{"compound": "Nb", "system": "(110) film, about 12 Å thick, with Fe for the outermost Nb", "method": "GGA-PBEsol", "work function [eV]": 4.11}
{"compound": "IrCoSi2", "system": "(001)-cut slab, roughly 9 Å in thickness, outermost Ir sites occupied by Ru", "method": "WC", "work function [eV]": 4.60}
{"compound": "MoAl12", "space_group": "Im-3", "system": "(001) surface, 7.6 Å film", "method": "GGA-PBE", "work function [eV]": 4.06}
{"compound": "TaNbC", "space_group": "P3m1", "system": "(11-20) surface, 7.8 Å film", "method": "rev-vdW-DF2", "work function [eV]": 3.83}
{"compound": "orthorhombic CoPdGe2", "space_group": "Pmn21", "system": "(1 0 0)-oriented surface, 5.1 Å slab", "method": "r²SCAN", "work function [eV]": 4.60}
{"compound": "dhcp Co", "space_group": "P63/mmc", "system": "(10-10) surface, 8.6 Å film", "method": "r²SCAN", "work function [eV]": 4.83, "measured": "Co (phase not stated): work function 5 eV (typical literature value)"}
{"compound": "cubic Na2CdSi", "space_group": "F-43m", "system": "(1 1 0)-oriented surface, 12.3 Å slab", "method": "LDA", "work function [eV]": 2.38}
{"compound": "tetragonal YInN2", "space_group": "P4/nmm", "system": "(1 0 0)-oriented surface, 5.2 Å slab", "method": "GGA-PBE", "work function [eV]": 3.82}